Computed values

With r²SCAN+rVV10, we obtain for Sr2YSe3 (P-3m1) a zz component of the Sr electric-field-gradient tensor in its principal axis system of -0.96 ×10²¹ V/m², an EFG asymmetry parameter η at the Sr site of 0.00, a magnitude of the Sr quadrupole coupling constant of 7.08 MHz, a highest-frequency Sr NQR line of 1.18 MHz, a zz component of the Y electric-field-gradient tensor in its principal axis system of 0.48 ×10²¹ V/m² and an EFG asymmetry parameter η at the Y site of 0.00. Calculations on Sc7Ru2Te2 (Imm2) with r²SCAN yield a zz component of the Ru electric-field-gradient tensor in its principal axis system of -10.3 ×10²¹ V/m², an EFG asymmetry parameter η at the Ru site of 0.89, a magnitude of the Ru quadrupole coupling constant of 115 MHz and a highest-frequency Ru NQR line of 30.9 MHz. With r²SCAN, we obtain for MnNiCu2 (I-4m2) a zz component of the Mn electric-field-gradient tensor in its principal axis system of -0.83 ×10²¹ V/m², an EFG asymmetry parameter η at the Mn site of 0.00, a magnitude of the Mn quadrupole coupling constant of 6.61 MHz, a highest-frequency Mn NQR line of 1.98 MHz, a zz component of the Ni electric-field-gradient tensor in its principal axis system of 0.81 ×10²¹ V/m² and an EFG asymmetry parameter η at the Ni site of 0.00. With r²SCAN+rVV10, we obtain for C30H38N6O2 (P-1) a zz component of the O electric-field-gradient tensor in its principal axis system of 17.2 ×10²¹ V/m², an EFG asymmetry parameter η at the O site of 0.57, a magnitude of the O quadrupole coupling constant of 10.7 MHz and a highest-frequency O NQR line of 3.03 MHz. Calculations on EuIn2As2 (P63/mmc) with r²SCAN+rVV10 yield a zz component of the Eu electric-field-gradient tensor in its principal axis system of 2.89 ×10²¹ V/m², an EFG asymmetry parameter η at the Eu site of 0.00, a magnitude of the Eu quadrupole coupling constant of 63.0 MHz, a highest-frequency Eu NQR line of 18.9 MHz, a zz component of the In electric-field-gradient tensor in its principal axis system of -10.1 ×10²¹ V/m² and an EFG asymmetry parameter η at the In site of 0.00. With r²SCAN+rVV10, we obtain for C14H12F3NO4 (P-1) a zz component of the N electric-field-gradient tensor in its principal axis system of -8.09 ×10²¹ V/m², an EFG asymmetry parameter η at the N site of 0.14, a magnitude of the N quadrupole coupling constant of 4.00 MHz and a highest-frequency N NQR line of 3.14 MHz. Calculations on K2Cr2TiTe6 (C2/m) with r²SCAN+rVV10 yield a zz component of the K electric-field-gradient tensor in its principal axis system of -1.56 ×10²¹ V/m², an EFG asymmetry parameter η at the K site of 0.10, a magnitude of the K quadrupole coupling constant of 2.27 MHz, a highest-frequency K NQR line of 1.14 MHz, a zz component of the Cr electric-field-gradient tensor in its principal axis system of -0.27 ×10²¹ V/m² and an EFG asymmetry parameter η at the Cr site of 0.57. With r²SCAN, we obtain for ZrNbW4 (F-43m) a zz component of the Zr electric-field-gradient tensor in its principal axis system of 0.00 ×10²¹ V/m², a zz component of the Nb electric-field-gradient tensor in its principal axis system of 0.00 ×10²¹ V/m², a zz component of the W electric-field-gradient tensor in its principal axis system of -17.1 ×10²¹ V/m² and an EFG asymmetry parameter η at the W site of 0.00. With r²SCAN+rVV10, we obtain for K2RuCl6 (C2/m) a zz component of the Ru electric-field-gradient tensor in its principal axis system of 19.7 ×10²¹ V/m², an EFG asymmetry parameter η at the Ru site of 0.11, a magnitude of the Ru quadrupole coupling constant of 220 MHz and a highest-frequency Ru NQR line of 65.7 MHz. With r²SCAN+rVV10, we obtain for Rb3Sb2Br9 (P-3m1) a zz component of the Sb electric-field-gradient tensor in its principal axis system of -3.75 ×10²¹ V/m², an EFG asymmetry parameter η at the Sb site of 0.00, a magnitude of the Sb quadrupole coupling constant of 49.2 MHz and a highest-frequency Sb NQR line of 14.8 MHz. Calculations on Nb6InSb (Pm-3) with r²SCAN yield a zz component of the Nb electric-field-gradient tensor in its principal axis system of 5.42 ×10²¹ V/m², an EFG asymmetry parameter η at the Nb site of 0.49, a magnitude of the Nb quadrupole coupling constant of 41.9 MHz, a highest-frequency Nb NQR line of 6.85 MHz, a zz component of the In electric-field-gradient tensor in its principal axis system of 0.00 ×10²¹ V/m² and a zz component of the Sb electric-field-gradient tensor in its principal axis system of 0.00 ×10²¹ V/m². Calculations on Mn2Hf3S8 (C2/m) with r²SCAN yield a zz component of the Mn electric-field-gradient tensor in its principal axis system of 2.28 ×10²¹ V/m², an EFG asymmetry parameter η at the Mn site of 0.03, a magnitude of the Mn quadrupole coupling constant of 18.2 MHz and a highest-frequency Mn NQR line of 5.45 MHz. Calculations on Y3As2P (P-3m1) with r²SCAN yield a zz component of the As electric-field-gradient tensor in its principal axis system of 0.23 ×10²¹ V/m², an EFG asymmetry parameter η at the As site of 0.00, a magnitude of the As quadrupole coupling constant of 1.77 MHz, a highest-frequency As NQR line of 0.883 MHz, a zz component of the P electric-field-gradient tensor in its principal axis system of -0.25 ×10²¹ V/m² and an EFG asymmetry parameter η at the P site of 0.00. Calculations on Mg14CrZn (Amm2) with r²SCAN yield a zz component of the Cr electric-field-gradient tensor in its principal axis system of 0.48 ×10²¹ V/m², an EFG asymmetry parameter η at the Cr site of 0.77, a magnitude of the Cr quadrupole coupling constant of 1.74 MHz, a highest-frequency Cr NQR line of 0.950 MHz, a zz component of the Zn electric-field-gradient tensor in its principal axis system of -1.30 ×10²¹ V/m² and an EFG asymmetry parameter η at the Zn site of 0.14. With r²SCAN+rVV10, we obtain for MnC6H2O4N2·2H2O (P-1) a zz component of the Mn electric-field-gradient tensor in its principal axis system of 4.48 ×10²¹ V/m², an EFG asymmetry parameter η at the Mn site of 0.60, a magnitude of the Mn quadrupole coupling constant of 35.7 MHz, a highest-frequency Mn NQR line of 10.1 MHz, a zz component of the N electric-field-gradient tensor in its principal axis system of -8.60 ×10²¹ V/m² and an EFG asymmetry parameter η at the N site of 0.43. Calculations on Mn2Rh6B (Fm-3m) with r²SCAN yield a zz component of the B electric-field-gradient tensor in its principal axis system of 0.05 ×10²¹ V/m², an EFG asymmetry parameter η at the B site of 0.00, a magnitude of the B quadrupole coupling constant of 0.046 MHz and a highest-frequency B NQR line of 0.023 MHz. Calculations on Ag3CuCl8 (C2/m) with r²SCAN+U+rVV10 yield a zz component of the Cu electric-field-gradient tensor in its principal axis system of -13.1 ×10²¹ V/m², an EFG asymmetry parameter η at the Cu site of 0.02, a magnitude of the Cu quadrupole coupling constant of 69.5 MHz and a highest-frequency Cu NQR line of 34.7 MHz. Calculations on Tl2PuBr6 (P-31m) with r²SCAN+rVV10 yield a zz component of the Tl electric-field-gradient tensor in its principal axis system of 4.68 ×10²¹ V/m², an EFG asymmetry parameter η at the Tl site of 0.00, a zz component of the Br electric-field-gradient tensor in its principal axis system of 9.49 ×10²¹ V/m², an EFG asymmetry parameter η at the Br site of 0.04, a magnitude of the Br quadrupole coupling constant of 70.8 MHz and a highest-frequency Br NQR line of 35.4 MHz. Calculations on Sr2NF (Fd-3m) with r²SCAN yield a zz component of the Sr electric-field-gradient tensor in its principal axis system of 5.33 ×10²¹ V/m², an EFG asymmetry parameter η at the Sr site of 0.00, a magnitude of the Sr quadrupole coupling constant of 39.3 MHz, a highest-frequency Sr NQR line of 6.56 MHz, a zz component of the N electric-field-gradient tensor in its principal axis system of -0.85 ×10²¹ V/m² and an EFG asymmetry parameter η at the N site of 0.00. With r²SCAN+rVV10, we obtain for Y4InS2 (Cmcm) a zz component of the In electric-field-gradient tensor in its principal axis system of 6.70 ×10²¹ V/m², an EFG asymmetry parameter η at the In site of 0.10, a magnitude of the In quadrupole coupling constant of 125 MHz, a highest-frequency In NQR line of 20.8 MHz, a zz component of the S electric-field-gradient tensor in its principal axis system of -1.17 ×10²¹ V/m² and an EFG asymmetry parameter η at the S site of 0.78. Calculations on Hf2NbMn9 (R-3m) with r²SCAN yield a zz component of the Hf electric-field-gradient tensor in its principal axis system of -4.38 ×10²¹ V/m², an EFG asymmetry parameter η at the Hf site of 0.52, a magnitude of the Hf quadrupole coupling constant of 357 MHz, a highest-frequency Hf NQR line of 74.3 MHz, a zz component of the Nb electric-field-gradient tensor in its principal axis system of -3.47 ×10²¹ V/m² and an EFG asymmetry parameter η at the Nb site of 0.60. Calculations on FrTl2In (P21/m) with r²SCAN yield a zz component of the Fr electric-field-gradient tensor in its principal axis system of -15.5 ×10²¹ V/m², an EFG asymmetry parameter η at the Fr site of 0.30, a zz component of the In electric-field-gradient tensor in its principal axis system of 6.97 ×10²¹ V/m², an EFG asymmetry parameter η at the In site of 0.80, a magnitude of the In quadrupole coupling constant of 130 MHz and a highest-frequency In NQR line of 20.5 MHz. With r²SCAN+rVV10, we obtain for MgGeO3 (P21/m) a zz component of the Mg electric-field-gradient tensor in its principal axis system of 2.83 ×10²¹ V/m², an EFG asymmetry parameter η at the Mg site of 0.07, a magnitude of the Mg quadrupole coupling constant of 13.6 MHz, a highest-frequency Mg NQR line of 4.08 MHz, a zz component of the Ge electric-field-gradient tensor in its principal axis system of -6.05 ×10²¹ V/m² and an EFG asymmetry parameter η at the Ge site of 0.49. Calculations on Lu2MgGe2 (P4/mbm) with r²SCAN yield a zz component of the Lu electric-field-gradient tensor in its principal axis system of -6.09 ×10²¹ V/m², an EFG asymmetry parameter η at the Lu site of 0.91, a magnitude of the Lu quadrupole coupling constant of 514 MHz, a highest-frequency Lu NQR line of 100 MHz, a zz component of the Mg electric-field-gradient tensor in its principal axis system of -0.31 ×10²¹ V/m² and an EFG asymmetry parameter η at the Mg site of 0.00.